Calculated properties

Within r²SCAN, cubic MoZn6 [Fm-3m] is found to have a density of states N(E) averaged over approximately EF ± 0.2 eV of 0.609 states/eV per atom, an isotropic shear modulus μ (Hill approximation) of 50.98 GPa, a Young's modulus E in the Hill approximation of 132.0 GPa, an elastic stiffness c11 of 145.1 GPa, an elastic stiffness c12 of 87.71 GPa and an elastic stiffness c44 of 74.93 GPa.

monoclinic Ca2Pt2In [C2/c] was studied in PBEsol, where its density of states N(E) averaged over approximately EF ± 0.2 eV equals 0.344 states/eV per atom.

Within HSE06, orthorhombic WAs [Pnma] is found to have a density of states N(E) averaged over approximately EF ± 0.2 eV of 0.300 states/eV per atom.

Within TPSS, trigonal SnReMoS6 [P3m1] is found to have a density of states N(E) averaged over approximately EF ± 0.2 eV of 0.441 states/eV per atom, a spin polarization P close to the Fermi level of 51.56 % and a maximum site-projected spin moment of 0.685 μB.